DFT results

[r2SCAN meta-GGA] Rb₂Ni₂PdS₄ (Fmmm): average Bader charge of Rb = 0.83 e, average Bader charge of Ni = 0.50 e, average Bader charge of Pd = 0.21 e, average Bader charge of S = -0.72 e
[r2SCAN meta-GGA] Ta2Mn3Sn (P63/mmc): K0 = 134 GPa